DFT-r2SCAN gives InZrNi2 (#51) a density of states at the Fermi energy of 0.48 per eV per atom. DFT-r2SCAN gives GdB2C2 (#127) a bulk modulus B_0 of 180 GPa. r²SCAN+rVV10 predicts that Rb2LiCmCl6 (#225) has an average Bader volume per Rb atom of 29.6 Å3, an average Bader volume per Li atom of 3.5 Å3, an average QTAIM atomic volume of Cm of 18.4 Å3 and an average Bader volume per Cl atom of 32.9 Å3. DFT-r2SCAN predicts that Yb2O2S (ytterbium oxysulfide) (#164) has an average Bader volume per Yb atom of 12.8 Å3, an average Bader volume per O atom of 13.5 Å3 and an average Bader volume per S atom of 25.3 Å3. r²SCAN+rVV10 shifted to the HSE06 gap predicts that CdCaSrBr6 (#163) has an ordinary-ray index of refraction at a wavelength of 589 nm of 1.86 and a refractive index n_c at 589 nm of 1.85. DFT-r2SCAN predicts that SnGa5Mg5 (#187) has an average volume per atom of 20 A^3/atom. DFT-r2SCAN gives Ag4SF (#2) an average Bader volume per Ag atom of 17.5 Å3, an average Bader volume per S atom of 20.0 Å3 and an average Bader volume per F atom of 12.1 Å3. DFT-r2SCAN predicts that Zr5AgPb3 (P63/mcm) has a density of states at the Fermi energy of 0.82 per eV per atom. r²SCAN shifted to the HSE06 gap gives NaRuP2O8 (#148) an ordinary-ray index of refraction at a wavelength of 589 nm of 2.71 and a refractive index n_c at 589 nm of 2.48. r²SCAN+rVV10 shifted to the HSE06 gap predicts that BaN2H14B2 (#30) has a direct optical absorption onset E_onset at 1 μm⁻¹ of 7.01 eV, a calculated blueshift of the absorption onset from the bandgap of 0.05 eV, a direct optical absorption onset E_onset at 10 μm⁻¹ of 7.85 eV, a direct optical absorption coefficient α at λ = 589 nm of 0.00 per μm and a limiting efficiency of a 0.5-micrometre-thick solar cell based on the direct absorption spectrum of 0.0 %. DFT-r2SCAN gives CuPt14Ge (#65) a R(450 nm) of 65 %, a R(550 nm) of 72 %, a R(633 nm) of 75 % and a R(650 nm) of 76 %. r²SCAN+SOC gives AuSr8Sb5 (#82) a VB spin splitting of 0.00 meV, a linear-in-k valence-band spin-splitting parameter of 0.07 eV Å and a conduction band spin-splitting energy of 300 meV. DFT-r2SCAN gives double perovskite tricalcium tungstate a dE_g/dP of 11.6 meV/GPa, a calculated band gap volume deformation potential of -1.53 eV, a calculated rate of change of the minimum vertical gap with the natural logarithm of volume of -0.76 eV and a bulk modulus B of 131 GPa. DFT-r2SCAN predicts that GaIn2Mg9 (#123) has a 4p orbital population per Ga atom (occupied states) of 3.6 and a gallium 4p band centre (filled states only, Fermi level at zero) of -2.43 eV. DFT-r2SCAN predicts that Mo2La2Ge2C (#12) has a mean Bader effective charge Q_B of La of 1.50 e, a mean Bader effective charge Q_B of Mo of 0.37 e, a mean Bader effective charge Q_B of Ge of -1.07 e and a mean Bader effective charge Q_B of C of -1.61 e. r²SCAN+rVV10 predicts that CdF2·2H2O (#12) has an electron effective mass along b of 0.46 m₀, an electron effective mass at 19° from the normal to the ab plane of 0.50 m₀ and a m_e* (19° from [100]) of 0.53 m₀. DFT-r2SCAN gives ordered Ba0.5Ca0.5Pd2 (#216) an unscreened free-carrier plasma energy ħω_p of 2.50 eV, a lowest plasmon energy of 8.37 eV, a solar absorptance α_s (opaque) of 47 %, a luminous transmittance of a 10 nm thick film of 24 % and an avg. Im ε_inter for λ from 800 to 2500 nm of 24. r²SCAN+rVV10 gives TmOI (thulium oxyiodide) (#129) an average Bader volume per Tm atom of 13.6 Å3, an average Bader volume per O atom of 12.0 Å3 and an average Bader volume per I atom of 42.3 Å3. DFT-HSE06 predicts that Cu2Mg2Ca3As4 (#164) has a calculated minimum direct energy gap of 1.46 eV and a calculated fundamental gap including spin–orbit effects of 0.88 eV. r²SCAN+rVV10 gives NpSc3Cs3Se8 (#166) a size of the spin moment per neptunium atom with spin-orbit interaction included of 2.89 Bohr magnetons. r²SCAN+SOC gives TlMnScS3 (Cmcm) a magnetic anisotropy constant K of 0.062 MJ/m³ and a magnetic anisotropy energy (MAE) of 0.053 meV per magnetic atom. r²SCAN+rVV10 predicts that La2MgCBi (#123) has a R(450 nm) of 40 %, a R(550 nm) of 40 %, a R(633 nm) of 38 % and a R(650 nm) of 37 %. r²SCAN+rVV10 gives C10H10Br2Cl6N2Sn (#14) a 3p orbital population per Cl atom (occupied states) of 5.5 and an occupied Cl 3p band centre relative to the VBM of -1.08 eV. DFT-r2SCAN gives ZnRh4La2As3 (#115) an imaginary part of the interband dielectric function at 0.5 eV of 48, an imaginary part of the interband dielectric function at 0.75 eV of 32, an imaginary part of the interband dielectric function at 1 eV of 29, an imaginary part of the interband dielectric function at 1.25 eV of 25, an imaginary part of the interband dielectric function at 1.5 eV of 19 and an imaginary part of the interband dielectric function at 2 eV of 17. DFT-r2SCAN gives Pb3Sr2 (#127) a V_zz(Sr) of 3.38 ×10²¹ V/m², an electric field gradient asymmetry η at the strontium nucleus of 0.56, a modulus of the strontium nuclear quadrupole coupling e²Qq/h of 25.0 MHz and a highest pure quadrupole resonance frequency of strontium of 4.05 MHz. r²SCAN+rVV10 predicts that Bi3CsSe5 (#62) has an electron band mass of 0.25 m₀. DFT-r2SCAN predicts that Ti5Bi (P-62m) has a V_zz(Bi) of -10.1 ×10²¹ V/m², an electric field gradient asymmetry η at the bismuth nucleus of 0.00, a modulus of the bismuth nuclear quadrupole coupling e²Qq/h of 103 MHz and a highest pure quadrupole resonance frequency of bismuth of 17.2 MHz. r²SCAN+rVV10 gives Ba3Te2S (P-3m1) an energy separation ΔE to the next valence band of 0.00 eV. r²SCAN+rVV10 predicts that C8H5CuN2O2 (#14) has a C44 of 10.7 GPa, a C55 of 3.5 GPa, a C66 of 13.6 GPa, a C15 of -0.2 GPa, a C25 of 1.1 GPa and a C35 of 3.9 GPa. DFT-r2SCAN predicts that CuNaC2 (#123) has an energy separation ΔE to the next valence band of 0.04 eV. DFT-r2SCAN gives AgNi4La2As3 (#115) an unscreened free-carrier plasma energy ħω_p of 3.25 eV, a lowest bare plasma energy over all polarisations of 1.89 eV, a lowest plasmon energy of 14.19 eV, a solar absorptance α_s (opaque) of 49 %, a luminous transmittance of a 10 nm thick film of 30 % and a width of the hyperbolic region of 0.00 eV. DFT-r2SCAN gives PdRh2V2 (#127) a magnetic moment per atom of 0.0 μB per atom.